DFT results

DFT (LDA) predicts that Hf4ZrTiSi2O16 (P-4m2, No. 115) has a mass density of 7.070 g/cm3, a nearest-neighbor distance averaged over all atoms of 1.798 Å, a unit cell dimension a of 6.617 Å, a c of 6.249 Å and a mean distance between the zirconium site and the 4 closest atoms of 1.914 Å.

DFT (PBEsol) predicts that SICl (R-3, No. 148) has a mass density of 3.016 g/cm3, a nearest-neighbor distance averaged over all atoms of 2.513 Å, a unit cell dimension a of 17.10 Å, a c of 7.608 Å and a d_avg (S site to first-shell neighbours) of 2.559 Å.

DFT (PBE) predicts that CrTiTaN3 (P3m1, No. 156) (remark: doubtful) has a mass density of 9.292 g/cm3, a nearest-neighbor distance averaged over all atoms of 2.097 Å, a unit cell dimension a of 3.009 Å, a c of 14.72 Å and a mean distance between the tantalum site and the 6 closest atoms of 2.182 Å.

DFT (PBE) gives chalcopyrite BeSiN2 (I-42d, No. 122) a mass density of 3.190 g/cm3, a nearest-neighbor distance averaged over all atoms of 1.760 Å, a unit cell dimension a of 4.074 Å, a c of 8.167 Å and a minimum nearest-neighbour distance for Be of 1.776 Å. In experiments on BeSiN2 (wurtzite, P63mc), the density is 3.24 g/cm³ (calculated from lattice parameters, X-ray).

DFT (PBEsol) predicts that TiSn3O8 (I-42m, No. 121) has a mass density of 6.693 g/cm3, a nearest-neighbor distance averaged over all atoms of 1.967 Å, a unit cell dimension a of 4.978 Å, a c of 10.65 Å and a d_avg (Sn site to first-shell neighbours) of 2.114 Å.

DFT (PBEsol) gives CrTaC2 (R-3m) (spins alternating (10-11) planes) a mass density of 10.94 g/cm3 and a nearest-neighbor distance averaged over all atoms of 2.115 Å.

DFT (PBE) gives cubic BaTiO3 (Pm-3m, No. 221) (-1.5% (110) biaxial strain) a mass density of 6.103 g/cm3, a nearest-neighbor distance averaged over all atoms of 2.152 Å, a min. O–1NN distance of 1.978 Å, a longest O–X distance (X = first-shell neighbor) of 2.002 Å and a strain perpendicular to the (110) plane of 0.873 %. In experiments on unstrained BaTiO3 (cubic, Pm-3m), the density is 6.017 g/cm³ (above 393 K).

DFT (PBEsol) predicts that Zn6SeS2Te3 (P31m) has a mass density of 5.302 g/cm3, a nearest-neighbor distance averaged over all atoms of 2.418 Å, a unit cell dimension a of 7.045 Å, a c of 6.690 Å and a mean distance between the zinc site and the 4 closest atoms of 2.502 Å.

DFT (PBE) predicts that TeMoO6 (P4mm, No. 99) (remark: doubtful) has a mass density of 4.727 g/cm3, a unit cell dimension a of 5.370 Å, a c of 3.893 Å and a mean distance between the tellurium site and the 5 closest atoms of 1.920 Å.

DFT (PBEsol) predicts that Mg (Im-3m, No. 229) has a mass density of 1.804 g/cm3, a nearest-neighbor distance averaged over all atoms of 3.074 Å, a unit cell dimension a of 3.550 Å and a mean distance between the magnesium site and the 8 closest atoms of 3.074 Å. Experimentally, Mg (P63/mmc) has a density of 1.738 g/cm³ (at STP).

DFT (PBEsol) predicts that cubic perovskite CaRuO3 has a mass density of 5.418 g/cm3, a nearest-neighbor distance averaged over all atoms of 2.095 Å, a unit cell dimension a of 3.870 Å and a mean distance between the calcium site and the 12 closest atoms of 2.737 Å.

r²SCAN+D3(BJ) gives ordered In0.25Ga0.75S (P3m1, No. 156) a mass density of 4.157 g/cm3, a nearest-neighbor distance averaged over all atoms of 2.378 Å, a unit cell dimension a of 3.643 Å, a c of 31.43 Å and a mean distance between the sulfur site and the 3 closest atoms of 2.378 Å.